Computed values

Calculations on wurtzite AlN with Li on 8.33% of the cation sites and Hf on 16.7% of the cation sites (stress-free, one quasi-random Al36Hf8Li4N48 cell, uniform polarization reversal through the layered hexagonal structure) with DFT (r2SCAN) (remark: the same calculation in r2SCAN+rVV10 missed its lab check; real films switch at far lower fields) yield an ideal coercive field from the steepest point of the switching energy profile, forward of 14.9 MV/cm and an intrinsic coercive field for backward switching, from the steepest slope of the energy path of 16.1 MV/cm.

Calculations on Ag on Si's site in alpha-quartz SiO2 (P3221) (net spin 1 μB at charge -2 and 0 μB at charge -3, in a metastable form at charge -3) with HISS (remark: an unsure charge correction; this method missed its lab check) yield a (3-/2-) thermodynamic transition level above the valence band edge of 7.04 eV and a (3-/2-) thermodynamic transition level below the conduction band edge of 1.94 eV.

With TASK, we obtain for interstitial oxygen near the interface between amorphous HfO2 and the underlying amorphous InGaZnO4 (3.8 Å deep into amorphous HfO2 (interface 1), Q = +2 bonded to 3 Hf, Q = -2 bonded to 1 Ga + 2 Hf + 1 In) (remark: one site in one model; a metastable level in HSE06; the defect moves or rebonds away from this site; the same calculation in HSE06 missed its lab check) a (0/-1) charge transition level above the VBM of amorphous InGaZnO4 of 1.98 eV.

With rev-vdW-DF2, we obtain for AlH(CH3)2Cl* dissociation to Al(CH3)2Cl* + H* on the RuAl(110) surface exposing both Al and Ru (remark: this method missed its lab check; the saddle is mainly another motion than the bond's breaking; further bonds break past the saddle) an activation energy (E_a) relative to the adsorbed reactant state of 0.06 eV.

Calculations on gaseous Ir(PMe3) (name: (trimethylphosphine)iridium) with G0W0@ωB97X-D3(BJ)//ωB97X-D3(BJ) (remark: not checked against measurements) yield a binding energy of occupied level 13 counted down from the HOMO, degenerate levels counted once of 22.5 eV and a binding energy of occupied level 14 counted down from the HOMO, degenerate levels counted once of 24.4 eV.

Calculations on B on the Sn site in ordered inverse spinel zinc orthostannate (P4122, #91) with hybrid DFT (HSE06) yield a nearest-neighbor B-O distance (charge state +3) of 1.37 Å, a B displacement from the ideal lattice site, charge state +3 of 1.25 Å, a nearest-neighbor B-O distance (charge state +2) of 1.45 Å, a B displacement from the ideal lattice site, charge state +2 of 0.73 Å, a nearest-neighbor B-O distance (charge state +1) of 1.37 Å and a B displacement from the ideal lattice site, charge state +1 of 1.10 Å.

Calculations on Ni on the Al site at the coincidence interface between RuAl(110) and O-terminated α-quartz SiO2(0001) (solute replacing Al, d = 0.6 Å from the interface plane, solute density 1/1.26 nm⁻², coincidence cell 10:6, twist 0°, ε(SiO2) = 1.1%, -1%) with DFT (r2SCAN) (remark: not checked against measurements; an idealized interface, with no sites tried inside the SiO2; the partner has distorted; the host has moments that may be an artifact; the interface was relaxed in a higher electronic state) yield a ΔE_seg from a substitutional site in bulk RuAl (negative = attractive) of -0.29 eV.

With RPBE//rev-vdW-DF2, we obtain for the dissociation of adsorbed N2O into adsorbed N2 and O on Ir(111) at an EtCp precoverage of 1.9 nm⁻² (1.61 nm² surface supercell) (remark: no saddle was found on the path; the clean surface's cell may differ in width) a ΔE_max of the proposed path (covered − clean surface, gas-phase reference) of 0.04 eV.

Calculations on a pair made of N on the O site and Y on the Hf site in monoclinic hafnium oxide (charge +3, spin 1/2, on the O site with 3 Hf at a mean 2.08 Å, about C1 symmetry, nucleus: O with 1 N at 1.34 Å, 2 Hf at 2.20 to 2.49 Å and 1 Y at 2.30 Å, 1.34 Å from the atom with the most spin) with hybrid DFT (HSE06) yield an oxygen-17 hyperfine interaction tensor eigenvalue closest to zero of 10.6 MHz, an intermediate-magnitude principal value of the ¹⁷O hyperfine tensor of 13.1 MHz, a largest-magnitude principal value of the ¹⁷O hyperfine tensor of -78.1 MHz and a core correction A_1c to the ¹⁷O Fermi-contact hyperfine coupling of 22.7 MHz.

Calculations on a pair made of Al on the Ge site and interstitial H in tetragonal germanium dioxide (charge 0, C1 symmetry, atom: the defect's H, with 1 O as neighbours) with DFT (r2SCAN) yield an on-site force constant along the stiffest axis (all other atoms fixed) of 40.2 eV/Å², a self-force constant along the middle principal axis with the rest of the lattice frozen of 5.74 eV/Å², a minimum principal value of the onsite force-constant tensor Φ_ii (all other atoms clamped) of 2.52 eV/Å² and a ΔZPE (H − D, harmonic approximation) of 95 meV.

Calculations on the ligand transfer F* + AlCl2(CH3) → Cl* + AlFCl(CH3), which hands Cl to a top Al atom (originally bonded to 2 O and 2 F) on fluorinated α-Al2O3(0001), θ(F) = 10.2 nm⁻² (surface unit cell of 1.37 nm²) with ωB97M-V//r2SCAN+rVV10 (remark: not checked against measurements; the starting site has a lower form) yield an energy of the lowest-energy bound state located relative to the separated reactants of -1.96 eV and a ΔE_reaction, most strongly bound state found to noninteracting products of 1.89 eV.

With HSE06 on r2SCAN geometries, we obtain for an O atom (bonded to 3 In; 2.78 Å from the defect) at an O vacancy (charge +2; the missing O was bonded to 2 In and 1 Ga; nearest metals In at 2.3 Å, Ga at 2.6 Å, In at 2.8 Å, Zn at 3.0 Å and In at 3.8 Å) in a-InGaZnO (In:Ga:Zn = 4:1:1) (remark: such values missed their lab check; a learned potential made the glass) a ¹⁷O QCC (C_Q) of 5.91 MHz.

With r2SCAN+rVV10, we obtain for a wurtzite-phase AlN(0001) layer between two platinum (111) contacts held at the same potential (8 cation planes thick, fcc Pt strained to fit the film, abrupt single-domain model, with 1/3 H added for each outermost cation at its top interface, polarized toward the top interface) (remark: not checked against measurements) an average out-of-plane polar cation–anion displacement in the bulk of 0.59 Å.

With DFT (r2SCAN), we obtain for an O atom (bonded to 3 Ga; 2.92 Å from the defect) at an O vacancy (charge 0; the missing O was bonded to 3 Ga; nearest metals Ga at 1.5 Å, Ga at 1.6 Å, Ga at 2.1 Å, Ga at 3.6 Å and Ga at 3.7 Å) in amorphous Ga-Zn-O with Ga:Zn = 5:1 (remark: such values missed their lab check; a learned potential made the glass) a ¹⁷O QCC (C_Q) of 3.98 MHz and an asymmetry parameter of the nuclear quadrupole interaction of 0.71.

Calculations on the transition state in the aqueous oxidation of the Ge-Si bond of GeH3-SiH3 (a cluster model of SiGe) by H2SO5 (3 further explicit waters, etchant at 1 mol/L, its parts already together, one-step oxidation; at this point: Ge-O forms, Si-O forms, Ge-Si breaks, O-O breaks and 2 H transfers) with B3LYP-D4/C-PCM yield a Ge–Si(leaving group) distance of 2.489 Å, an imaginary frequency magnitude of 551 1/cm, a forming Ge–O bond distance of 2.688 Å and an angle of the bond being formed to the leaving-group bond of 42 °.

Calculations on Si on the vanadium site in divanadium nitride (P-31m, #162) with optB86b-vdW on r2SCAN geometries (remark: not checked against measurements) yield a Si impurity formation energy, referenced to bulk Si and bulk V of 2.53 eV.

With hybrid DFT (HSE06), we obtain for interstitial N near the interface of amorphous Al2O3 on amorphous InGa3Zn2O8 (0.7 Å into the amorphous InGa3Zn2O8 from interface 2, bonded to 1 In + 2 O at charge +3, bonded to 1 Ga + 1 O + 2 Zn at charge -1) (remark: one site in one model) a net magnetic moment (spin only) in charge state -1 of 0.00 μ_B, a nearest-neighbour distance of the N atom (N–O), q = -1 of 1.496 Å and a partial charge of the nitrogen atom from intrinsic atomic orbitals, charge state -1 of -0.89 e.

Calculations on the product complex of the gas-phase protolysis Al(CH3CH(CH3)O)(CH3)2 + HBr → Al(CH3)2Br + CH3CH(CH3)OH (S = 0) with r2SCAN-D4//ωB97X-D3(BJ) (remark: not checked against measurements) yield a 298 K enthalpy referenced to the isolated reactants of -131.6 kJ/mol.

Calculations on the reaction RhCl(CO)2* → RhCl(CO)* + CO* on Rh(211) precovered with 5.6 Cl per nm² (1.07 nm² cell) with harmonic transition-state theory on r2SCAN+rVV10//rev-vdW-DF2 (remark: the same calculation in rev-vdW-DF2 missed its lab check on clean surfaces' barriers; the layer rearranges into a higher form than its reference, and a lower one may exist; the slab's lower magnetic state isn't used; may be too fast, as any rise to the separated fragments isn't counted) yield a base-10 logarithm of the forward reaction rate constant in s⁻¹ at 200 °C of 9.1, a base-10 logarithm of the forward reaction rate constant in s⁻¹ at 300 °C of 9.7 and a base-10 logarithm of the forward reaction rate constant in s⁻¹ at 400 °C of 10.1.

Calculations on polar Pca2₁ Hf0.5Zr0.5O2 with cation-site La and anion-site F fractions of 12.5% and 6.25% respectively (σ = 0, single SQS configuration, Hf14Zr14La4O60F4) with hybrid DFT (HSE06) (remark: not checked against measurements) yield a lattice parameter a of 5.343 Å, a b lattice parameter of 5.129 Å and a lattice constant c of 5.176 Å.

With r2SCAN+rVV10, we obtain for HCOOH on GaN(0001) terminated by a 3:1 mix of NH2 and NH3 on the top Ga atoms (0.95 intact molecules per nm²) (remark: not checked against measurements; the slab has an unscreened polarization field; at best metastable, as a reacted form is lower in r2SCAN+rVV10) an adsorbate binding energy E_b (more negative = stronger binding) of -0.64 eV.

Calculations on Si–O bond cleavage in Si(OSiH3)(OH)2-OSiH3 (a cluster model of SiO2) by HF2⁻ in aqueous solution (6 additional explicit water molecules, 1 M etchant, associative mechanism) with ωB97M-V/SMD//B3LYP-D4 (remark: this method missed its lab check) yield an effective activation Gibbs energy at 25 °C (maximum rise above the lowest preceding minimum, reactants included) of 43.6 kJ/mol, a log10 of the Eyring rate constant per bond (s⁻¹) at 25 °C and 1 M etchant of 5.2 and a decimal logarithm of the second-order Eyring rate coefficient per bond in dm³ mol⁻¹ s⁻¹ at 25 °C and infinite dilution of 5.2.

With LAK on r2SCAN geometries, we obtain for a Ga atom (neighbours O at 1.86, 1.87 and 1.91 Å; nearest metal Zn at 3.03 Å; 2.13 Å from the defect) with the most spin in its sphere at an O vacancy holding one H (charge 0; as H on metal; the missing O was bonded to 1 In, 1 Ga and 1 Zn; nearest metals Ga at 2.1 Å, Zn at 2.2 Å, In at 2.2 Å, Zn at 3.3 Å and Zn at 3.5 Å) in a-InGaZnO (In:Ga:Zn = 1:3:6) (remark: not checked against measurements; a learned potential made the glass; it may ionize in a larger cell; the isotropic part lacks core polarization; this form is never the stable one in HSE06) a ⁶⁹Ga isotropic HFC constant of 3956 MHz, a ⁶⁹Ga hyperfine tensor eigenvalue closest to zero of 3872 MHz, an intermediate-magnitude ⁶⁹Ga A-tensor principal component of 3873 MHz and a principal ⁶⁹Ga HFCC (largest in magnitude) of 4122 MHz.

Calculations on a Ga atom (bonded to 4 O; 3.20 Å from the defect) at an O vacancy holding two H (charge +2; as one H on metal and a hydroxyl; the missing O was bonded to 1 Ga and 3 Zn; nearest metals Ga at 1.8 Å, Zn at 1.9 Å, Zn at 2.5 Å, Ga at 3.2 Å and Zn at 3.2 Å) in amorphous Ga-Zn-O with Ga:Zn = 1:5 with LAK on r2SCAN geometries (remark: such values missed their lab check; a learned potential made the glass) yield a quadrupole interaction constant C_Q of the ⁷¹Ga nucleus of 25.8 MHz.